formula, space group, method, shear modulus [GPa], Young's modulus [GPa]
tetragonal MnPt5Sb, "P4/mmm, tetragonal", r2SCAN meta-GGA, 73, 194
hexagonal Zn2Ga2O5, "P6_3/mmc, hexagonal", r2SCAN meta-GGA, 54, 147
monoclinic BaZn(SeO3)2, "P2_1/c, monoclinic", r2SCAN+rVV10, 20, 50
cubic Pr3InO, "Pm-3m, cubic", r2SCAN meta-GGA, 45, 113
γ''-NbNi3, I4/mmm, r2SCAN meta-GGA, 96, 254
orthorhombic Al2SnO4, "Ama2, orthorhombic", r2SCAN meta-GGA, 35, 90
Ta2TcOs, Fm-3m, r2SCAN meta-GGA, 136, 353
tetragonal Sc3MgAg4, "P4/mmm, tetragonal", r2SCAN meta-GGA, 33, 87
trigonal HgAs2, "P-3m1, trigonal", r2SCAN+D4, 11, 29
Nb3Se4, P63/m, r2SCAN+rVV10, 47, 119
tetragonal Ba2Ca2As2O, "I4/mmm, tetragonal", r2SCAN+rVV10, 34, 84
Au2Bi3, P63/mmc, r2SCAN+rVV10, 9, 27